Within GGA-PBEsol, 18R-zinc(II) sulfide in R3m, No. 160 (-1% axial strain in the [0001] direction) is found to have a directional harmonic mean hole mass ⟨1/m_h*⟩⁻¹ of 0.387 mₑ, an E(ε) − E(0) of 0.835 meV per atom and a longitudinal stress in uniaxial tension (+) or compression (−) of -1.200 GPa. In the lab, unstrained ZnS (phase not stated) shows a hole mass of 0.58 m_e. Mg3ZnF8 in Pmmm, No. 47 was studied in GGA-PBEsol (remark: doubtful), where its directional harmonic mean hole mass ⟨1/m_h*⟩⁻¹ equals 2.198 mₑ. A freestanding sheet of BiSbSe3 was studied in r2SCAN meta-GGA, where its directional harmonic mean hole mass ⟨1/m_h*⟩⁻¹ equals 1.068 mₑ. Within vdW-DF-cx, InGaS2 in P-6m2, No. 187 is found to have a directional harmonic mean hole mass ⟨1/m_h*⟩⁻¹ of 0.321 mₑ. Within GGA-PBEsol, elpasolite cesium silver antimony chloride (under biaxial strain of -1% in the (110) plane) is found to have a directional harmonic mean hole mass ⟨1/m_h*⟩⁻¹ of 0.345 mₑ, an E(ε) − E(0) of 0.899 meV per atom and a mean in-plane stress σ_∥ (positive = tensile) of -0.439 GPa. Sb2WO6 in Aea2, No. 41 was studied in GGA-PBEsol, where its directional harmonic mean hole mass ⟨1/m_h*⟩⁻¹ equals 1.882 mₑ. Within rev-vdW-DF2, strontia (SrO) in P4/nmm, No. 129 (remark: doubtful) is found to have a directional harmonic mean hole mass ⟨1/m_h*⟩⁻¹ of 1.465 mₑ. Within GGA-PBE, Sr2HfTiO6 in Pmm2, No. 25 (remark: doubtful) is found to have a directional harmonic mean hole mass ⟨1/m_h*⟩⁻¹ of 1.349 mₑ.